Relaxed structures from a DFT study of aniline adsorbed on β-Si3N4(10-10) with 4.5 NH2 and 4.5 NH per nm²

They can include metastable forms and reference structures, such as a clean host or a free molecule. Learned potentials proposed many of the starting structures, and made any amorphous part.

A slab (C6H37N55Si36), relaxed in r2SCAN+rVV10 with the first 48 atoms held:
134
Lattice="11.5584 0 0 -1.5723 11.451 0 0 0 30" pbc="T T F"
H 10.957 0.417 5
H 8.768 2.325 5
H 6.58 4.234 5
H 4.391 6.143 5
H 2.203 8.051 5
H 0.014 9.96 5
H 4.838 0.961 6.159
H 2.649 2.869 6.159
H 0.461 4.778 6.159
H 9.831 6.686 6.159
H 7.642 8.595 6.159
H 5.454 10.504 6.159
Si 10.872 0.317 6.477
Si 8.683 2.225 6.477
Si 6.495 4.134 6.477
Si 4.306 6.042 6.477
Si 2.118 7.951 6.477
Si -0.071 9.859 6.477
N 5.232 0.477 6.955
N 9.247 0.663 6.975
N 3.044 2.386 6.955
N 7.058 2.571 6.975
N 0.855 4.294 6.955
N 4.87 4.48 6.975
N 10.225 6.203 6.955
N 2.681 6.388 6.975
N 8.037 8.111 6.955
N 0.493 8.297 6.975
N 5.848 10.02 6.955
N 9.863 10.205 6.975
N 0.355 1.511 7.179
N 9.725 3.42 7.179
N 7.536 5.328 7.179
N 5.348 7.237 7.179
N 3.159 9.145 7.179
N 0.971 11.054 7.179
Si 1.998 1.187 7.629
Si -0.191 3.095 7.629
Si 9.18 5.003 7.629
Si 6.991 6.912 7.629
Si 4.803 8.82 7.629
Si 2.614 10.729 7.629
Si 6.138 1.516 7.997
Si 3.95 3.425 7.997
Si 1.761 5.333 7.997
Si -0.427 7.242 7.997
Si 8.943 9.15 7.997
Si 6.754 11.059 7.997
N 7.253 0.6 8.946
N 2.877 4.418 8.95
N 0.687 6.326 8.945
N 10.055 8.234 8.944
N 7.867 10.144 8.944
N 5.064 2.508 8.95
N 2.115 1.264 9.355
N -0.063 3.178 9.359
N 9.309 5.089 9.359
N 7.119 6.999 9.357
N 4.931 8.913 9.357
N 2.725 10.802 9.352
Si 3.236 0.341 10.305
Si 1.054 2.254 10.31
Si 10.428 4.17 10.308
Si 8.24 6.084 10.306
Si 6.051 7.995 10.309
Si 3.857 9.896 10.31
Si 7.373 0.727 10.672
Si 5.183 2.63 10.677
Si 2.995 4.545 10.677
Si 0.809 6.458 10.671
Si 10.178 8.367 10.669
Si 7.991 10.275 10.67
N 9.013 0.404 11.144
N 2.443 6.124 11.149
N 0.254 8.033 11.141
N 9.627 9.944 11.136
N 6.819 2.304 11.163
N 4.628 4.207 11.169
N 4.129 1.428 11.283
N 1.945 3.338 11.311
N -0.231 5.243 11.31
N 9.147 7.146 11.309
N 6.968 9.053 11.295
N 4.76 10.973 11.275
N 0.166 1.219 11.381
N 9.532 3.127 11.37
N 7.341 5.038 11.363
N 5.153 6.949 11.363
N 2.965 8.86 11.379
N 0.779 10.765 11.386
Si 10.095 1.553 11.842
Si 7.906 3.469 11.833
Si 5.713 5.379 11.834
Si 3.525 7.285 11.847
Si 1.333 9.186 11.853
Si -0.853 11.09 11.855
H 2.297 2.893 12.15
H 0.168 4.772 12.113
H 9.552 6.672 12.107
H 4.257 1.147 12.246
H 7.287 8.64 12.161
H 4.732 10.866 12.281
N 10.053 1.321 13.561
N 7.849 3.251 13.566
N 5.684 5.156 13.558
N 3.477 7.028 13.56
N 1.273 8.913 13.56
N -0.92 10.814 13.556
H 6.998 3.681 13.934
H 4.766 5.384 13.934
H 2.569 7.302 13.932
H 0.342 9.109 13.919
H 9.726 11.03 13.945
H 9.182 1.618 13.984
H 4.988 2.705 13.956
H 8.636 3.685 14.037
H 6.357 5.744 14.038
H 6.975 1.365 14.064
H 10.82 1.763 14.054
H 4.181 7.56 14.059
H 1.914 9.505 14.079
H -0.216 11.304 14.098
N 6.463 0.534 14.361
C 4.507 1.942 14.558
H 2.717 3.082 14.784
C 5.2 0.764 14.878
H 5.461 11.329 14.87
C 3.221 2.154 15.033
C 2.987 11.263 15.684
C 2.59 1.206 15.834
H 3.511 10.35 15.951
C 3.272 0.036 16.154
H 1.591 1.381 16.216
H 1.227 10.738 16.779

A slab (C6H37N55Si36), relaxed in r2SCAN+rVV10 with the first 48 atoms held:
134
Lattice="11.5584 0 0 -1.5723 11.451 0 0 0 30" pbc="T T F"
H 10.957 0.417 5
H 8.768 2.325 5
H 6.58 4.234 5
H 4.391 6.143 5
H 2.203 8.051 5
H 0.014 9.96 5
H 4.838 0.961 6.159
H 2.649 2.869 6.159
H 0.461 4.778 6.159
H 9.831 6.686 6.159
H 7.642 8.595 6.159
H 5.454 10.504 6.159
Si 10.872 0.317 6.477
Si 8.683 2.225 6.477
Si 6.495 4.134 6.477
Si 4.306 6.042 6.477
Si 2.118 7.951 6.477
Si -0.071 9.859 6.477
N 5.232 0.477 6.955
N 9.247 0.663 6.975
N 3.044 2.386 6.955
N 7.058 2.571 6.975
N 0.855 4.294 6.955
N 4.87 4.48 6.975
N 10.225 6.203 6.955
N 2.681 6.388 6.975
N 8.037 8.111 6.955
N 0.493 8.297 6.975
N 5.848 10.02 6.955
N 9.863 10.205 6.975
N 0.355 1.511 7.179
N 9.725 3.42 7.179
N 7.536 5.328 7.179
N 5.348 7.237 7.179
N 3.159 9.145 7.179
N 0.971 11.054 7.179
Si 1.998 1.187 7.629
Si -0.191 3.095 7.629
Si 9.18 5.003 7.629
Si 6.991 6.912 7.629
Si 4.803 8.82 7.629
Si 2.614 10.729 7.629
Si 6.138 1.516 7.997
Si 3.95 3.425 7.997
Si 1.761 5.333 7.997
Si -0.427 7.242 7.997
Si 8.943 9.15 7.997
Si 6.754 11.059 7.997
N 7.251 0.6 8.948
N 5.064 2.509 8.945
N 2.873 4.416 8.944
N 0.685 6.326 8.945
N 10.055 8.235 8.947
N 7.869 10.142 8.945
N 2.128 1.27 9.359
N -0.062 3.179 9.358
N 9.306 5.087 9.357
N 7.114 6.989 9.355
N 4.922 8.896 9.355
N 2.743 10.81 9.359
Si 3.244 0.345 10.309
Si 1.056 2.258 10.307
Si 10.425 4.168 10.308
Si 8.232 6.073 10.308
Si 6.041 7.974 10.305
Si 3.859 9.885 10.314
Si 7.367 0.719 10.675
Si 5.181 2.635 10.672
Si 2.994 4.546 10.67
Si 0.806 6.452 10.672
Si 10.175 8.357 10.674
Si 7.984 10.261 10.671
N 4.627 4.21 11.139
N 2.44 6.121 11.143
N 0.25 8.027 11.147
N 9.004 0.388 11.151
N 6.814 2.296 11.158
N 9.618 9.933 11.162
N 4.141 1.421 11.313
N 1.958 3.328 11.31
N -0.227 5.233 11.309
N 9.14 7.143 11.295
N 6.943 9.052 11.281
N 4.754 10.962 11.313
N 0.157 1.212 11.361
N 9.526 3.122 11.363
N 7.339 5.033 11.37
N 5.153 6.939 11.376
N 2.963 8.846 11.375
N 0.776 10.754 11.368
Si 10.089 1.551 11.829
Si 7.897 3.461 11.84
Si 5.707 5.362 11.85
Si 1.336 9.178 11.845
Si -0.851 11.093 11.839
Si 3.524 7.271 11.857
H 4.553 0.941 12.104
H 2.363 2.855 12.109
H 0.167 4.767 12.117
H 9.432 6.741 12.175
H 7.149 8.701 12.207
H 5.107 10.542 12.168
N 10.015 1.322 13.556
N 7.861 3.228 13.563
N 5.644 5.078 13.551
N 3.475 7.007 13.56
N 1.282 8.923 13.556
N -0.886 10.868 13.557
H 8.613 9.142 13.835
H 9.165 1.765 13.913
H 6.936 3.466 13.92
H 4.713 5.261 13.916
H 7.123 11.059 13.944
H 10.802 1.733 14.045
H 8.518 3.839 14.041
H 2.581 7.263 13.965
H 0.38 9.169 13.952
H 9.786 11.116 13.982
H 6.291 5.646 14.091
H 4.22 7.451 14.086
H 2.002 9.417 14.07
H -0.146 11.35 14.054
N 6.357 10.482 14.281
C 7.926 8.653 14.518
H 9.218 6.979 14.81
H 5.68 11.022 14.798
C 6.715 9.276 14.857
C 8.266 7.428 15.074
C 5.856 8.619 15.752
C 7.417 6.787 15.971
H 4.917 9.089 16.028
C 6.207 7.395 16.3
H 7.69 5.836 16.411
H 5.529 6.912 16.994

A slab (C6H37N55Si36), relaxed in r2SCAN+rVV10 with the first 48 atoms held:
134
Lattice="11.5584 0 0 -1.5723 11.451 0 0 0 30" pbc="T T F"
H 10.957 0.417 5
H 8.768 2.325 5
H 6.58 4.234 5
H 4.391 6.143 5
H 2.203 8.051 5
H 0.014 9.96 5
H 4.838 0.961 6.159
H 2.649 2.869 6.159
H 0.461 4.778 6.159
H 9.831 6.686 6.159
H 7.642 8.595 6.159
H 5.454 10.504 6.159
Si 10.872 0.317 6.477
Si 8.683 2.225 6.477
Si 6.495 4.134 6.477
Si 4.306 6.042 6.477
Si 2.118 7.951 6.477
Si -0.071 9.859 6.477
N 5.232 0.477 6.955
N 9.247 0.663 6.975
N 3.044 2.386 6.955
N 7.058 2.571 6.975
N 0.855 4.294 6.955
N 4.87 4.48 6.975
N 10.225 6.203 6.955
N 2.681 6.388 6.975
N 8.037 8.111 6.955
N 0.493 8.297 6.975
N 5.848 10.02 6.955
N 9.863 10.205 6.975
N 0.355 1.511 7.179
N 9.725 3.42 7.179
N 7.536 5.328 7.179
N 5.348 7.237 7.179
N 3.159 9.145 7.179
N 0.971 11.054 7.179
Si 1.998 1.187 7.629
Si -0.191 3.095 7.629
Si 9.18 5.003 7.629
Si 6.991 6.912 7.629
Si 4.803 8.82 7.629
Si 2.614 10.729 7.629
Si 6.138 1.516 7.997
Si 3.95 3.425 7.997
Si 1.761 5.333 7.997
Si -0.427 7.242 7.997
Si 8.943 9.15 7.997
Si 6.754 11.059 7.997
N 7.25 0.599 8.946
N 5.065 2.511 8.947
N 2.876 4.418 8.949
N 0.686 6.326 8.946
N 10.056 8.234 8.945
N 7.866 10.143 8.944
N 2.122 1.267 9.357
N -0.065 3.174 9.359
N 9.309 5.085 9.359
N 7.12 6.996 9.358
N 4.931 8.905 9.355
N 2.733 10.803 9.353
Si 3.239 0.342 10.307
Si 1.052 2.25 10.311
Si 10.423 4.161 10.31
Si 8.238 6.075 10.307
Si 6.049 7.987 10.307
Si 3.855 9.887 10.303
Si 7.373 0.724 10.671
Si 5.179 2.625 10.674
Si 2.991 4.538 10.677
Si 0.804 6.451 10.673
Si 10.176 8.362 10.672
Si 7.987 10.269 10.672
N 9.007 0.395 11.145
N 9.621 9.936 11.143
N 6.814 2.297 11.159
N 4.625 4.201 11.17
N 2.437 6.115 11.151
N 0.25 8.025 11.151
N 4.141 1.414 11.298
N 1.948 3.328 11.308
N -0.236 5.236 11.311
N 9.141 7.142 11.31
N 6.958 9.049 11.305
N 4.761 10.962 11.279
N 0.16 1.212 11.376
N 9.528 3.119 11.372
N 7.339 5.028 11.36
N 5.148 6.94 11.356
N 2.964 8.85 11.37
N 0.773 10.755 11.369
Si 10.091 1.545 11.848
Si 7.901 3.458 11.842
Si 5.713 5.373 11.833
Si 3.521 7.275 11.841
Si 1.333 9.184 11.848
Si -0.854 11.086 11.852
H 0.161 4.765 12.115
H 9.545 6.668 12.109
H 7.336 8.593 12.125
H 4.453 0.996 12.168
H 2.288 2.885 12.154
H 4.917 10.665 12.23
N 10.038 1.296 13.558
N 7.826 3.231 13.566
N 5.693 5.164 13.557
N 3.473 7.02 13.555
N 1.292 8.936 13.561
N -0.909 10.814 13.554
H 4.109 3.131 13.737
H 6.984 3.674 13.936
H 4.785 5.408 13.948
H 2.565 7.289 13.93
H 0.376 9.178 13.932
H 9.73 11.012 13.938
H 9.146 1.533 13.976
H 6.007 1.629 14.002
H 6.387 5.738 14.025
H 1.97 9.513 14.05
H 10.786 1.736 14.082
H 8.622 3.623 14.057
H 4.178 7.547 14.059
H -0.23 11.347 14.088
N 5.395 0.9 14.35
C 3.579 2.501 14.443
H 1.905 3.817 14.587
H 5.901 0.239 14.919
C 4.176 1.31 14.876
C 2.336 2.881 14.928
C 3.488 0.512 15.799
C 1.656 2.087 15.848
H 0.693 2.393 16.238
H 2.367 11.04 16.152
C 2.245 0.902 16.279
H 1.733 0.272 16.998

A slab (C6H37N55Si36), relaxed in r2SCAN+rVV10 with the first 48 atoms held:
134
Lattice="11.5584 0 0 -1.5723 11.451 0 0 0 30" pbc="T T F"
H 10.957 0.417 5
H 8.768 2.325 5
H 6.58 4.234 5
H 4.391 6.143 5
H 2.203 8.051 5
H 0.014 9.96 5
H 4.838 0.961 6.159
H 2.649 2.869 6.159
H 0.461 4.778 6.159
H 9.831 6.686 6.159
H 7.642 8.595 6.159
H 5.454 10.504 6.159
Si 10.872 0.317 6.477
Si 8.683 2.225 6.477
Si 6.495 4.134 6.477
Si 4.306 6.042 6.477
Si 2.118 7.951 6.477
Si -0.071 9.859 6.477
N 5.232 0.477 6.955
N 9.247 0.663 6.975
N 3.044 2.386 6.955
N 7.058 2.571 6.975
N 0.855 4.294 6.955
N 4.87 4.48 6.975
N 10.225 6.203 6.955
N 2.681 6.388 6.975
N 8.037 8.111 6.955
N 0.493 8.297 6.975
N 5.848 10.02 6.955
N 9.863 10.205 6.975
N 0.355 1.511 7.179
N 9.725 3.42 7.179
N 7.536 5.328 7.179
N 5.348 7.237 7.179
N 3.159 9.145 7.179
N 0.971 11.054 7.179
Si 1.998 1.187 7.629
Si -0.191 3.095 7.629
Si 9.18 5.003 7.629
Si 6.991 6.912 7.629
Si 4.803 8.82 7.629
Si 2.614 10.729 7.629
Si 6.138 1.516 7.997
Si 3.95 3.425 7.997
Si 1.761 5.333 7.997
Si -0.427 7.242 7.997
Si 8.943 9.15 7.997
Si 6.754 11.059 7.997
N 7.252 0.6 8.944
N 5.062 2.508 8.943
N 2.873 4.418 8.944
N 0.688 6.325 8.946
N 10.058 8.234 8.95
N 7.87 10.144 8.949
N 2.126 1.274 9.357
N -0.063 3.187 9.357
N 9.29 5.075 9.353
N 7.109 6.989 9.356
N 4.931 8.904 9.36
N 2.744 10.816 9.358
Si 3.247 0.359 10.306
Si 1.058 2.27 10.309
Si 10.422 4.17 10.311
Si 8.229 6.066 10.305
Si 6.048 7.98 10.311
Si 3.864 9.896 10.308
Si 7.375 0.734 10.67
Si 5.185 2.642 10.669
Si 2.999 4.55 10.67
Si 0.808 6.452 10.672
Si 10.177 8.356 10.676
Si 7.988 10.272 10.677
N 9.009 0.4 11.148
N 6.82 2.309 11.139
N 4.635 4.22 11.135
N 2.448 6.129 11.144
N 0.255 8.03 11.163
N 9.622 9.933 11.168
N 4.154 1.422 11.309
N 1.974 3.329 11.295
N -0.234 5.249 11.274
N 9.122 7.154 11.283
N 6.94 9.064 11.312
N 4.763 10.969 11.31
N 0.16 1.224 11.365
N 9.531 3.135 11.381
N 7.345 5.04 11.388
N 5.16 6.945 11.382
N 2.968 8.853 11.369
N 0.776 10.764 11.362
Si 10.09 1.56 11.847
Si 3.53 7.279 11.841
Si 1.341 9.195 11.832
Si -0.852 11.105 11.834
Si 7.898 3.46 11.854
Si 5.713 5.365 11.856
H 4.556 0.951 12.11
H 7.303 8.612 12.142
H 5.162 10.499 12.113
H 2.285 2.922 12.166
H 9.262 6.863 12.242
H -0.252 5.135 12.28
N 10.042 1.301 13.56
N 7.835 3.181 13.559
N 5.643 5.086 13.557
N 3.489 7.046 13.561
N 1.286 8.98 13.565
N -0.882 10.879 13.557
H 9.133 1.573 13.931
H 6.904 3.373 13.918
H 4.732 5.304 13.945
H 0.435 9.41 13.933
H 9.757 11.102 13.933
H 1.359 0.02 14.04
H 0.436 7.097 14.048
H 2.62 7.346 13.987
H 9.972 8.386 13.964
H 2.074 9.412 14.036
H 10.745 1.834 14.06
H 8.477 3.767 14.085
H 6.349 5.572 14.101
H 4.258 7.486 14.052
N -0.054 6.254 14.347
C 9.517 7.61 14.57
H 0.539 5.604 14.84
H 7.699 8.7 14.819
C 10.243 6.448 14.878
C 8.231 7.786 15.06
C 9.636 5.477 15.688
H 10.187 4.577 15.945
C 7.633 6.819 15.865
C 8.35 5.667 16.174
H 6.635 6.967 16.259
H 7.904 4.904 16.802
